{"formula": "CaSrGe", "sg": "P4/nmm", "case": "yttrium-for-calcium substitution (Y_Ca), on 1 of 8 sublattice sites", "xc": "HSE", "calculated occupied-unoccupied gap [eV]": 0.000}
{"formula": "Sn3ZrS7Se", "sg": "P1", "case": "neutral vacant sulfur site (Va_S) (site 6 of 7), supercell size: 24 atoms", "xc": "rVV10", "calculated occupied-unoccupied gap [eV]": 0.000}
{"formula": "ordered In0.5Ga0.5Se", "sg": "Pmma", "case": "mercury-for-indium substitution (Hg_In), on 1 of 8 sublattice sites", "xc": "rVV10", "remark": "doubtful: the moment doesn't fit the electron count, so bands are partly filled on this k-mesh", "calculated occupied-unoccupied gap [eV]": 0.000}
{"formula": "Pt3Sn2SSe9", "sg": "P3m1", "case": "neutral antisite selenium on the platinum sublattice (Se_Pt) (site 1 of 3), supercell size: 45 atoms", "xc": "r²SCAN+D3(BJ)", "calculated occupied-unoccupied gap [eV]": 0.015}